methylated a-SiO$_{2}$ slab modeling SiOCH, bearing 2.8 Si-CH$_{3}$ groups and 1.4 OH groups per nm², reaction O-H* + HfCl4 → O-HfCl3* + HCl, surface cell area 1.45 nm², p = 10 Pa; transition-state theory on HSE06-D3(BJ)//r2SCAN+rVV10 (remark: r2SCAN+rVV10 missed its lab check on sticking probabilities; one patch of a glass that a learned potential made; the slab may have a lower form); common logarithm of the net per-site reaction rate in s⁻¹ at 150 °C, competition from other reactions ignored: 4.1; common logarithm of the net per-site reaction rate in s⁻¹ at 250 °C, competition from other reactions ignored: 3.6; common logarithm of the net per-site reaction rate in s⁻¹ at 350 °C, competition from other reactions ignored: 3.1; common logarithm of the net per-site reaction rate in s⁻¹ at 450 °C, competition from other reactions ignored: 2.6